{"compound": "a-InGaZnO4 cooled at a rate of 270 × 10¹² K/s", "system": "O atom (bonded to 2 In, 1 Ga and 1 Zn; 3.92 Å from the defect) at an O vacancy holding one H (charge +1; as H on metal; the missing O was bonded to 1 In and 2 Zn; nearest metals Zn at 1.8 Å, In at 2.2 Å, Zn at 2.3 Å, In at 2.8 Å and Ga at 3.1 Å)", "method": "r2SCAN", "remark": "such values missed their lab check; a learned potential made the glass; includes a lasting rearrangement of the glass", "NQCC C_Q for ¹⁷O [MHz]": 2.43, "quadrupolar asymmetry": 0.74}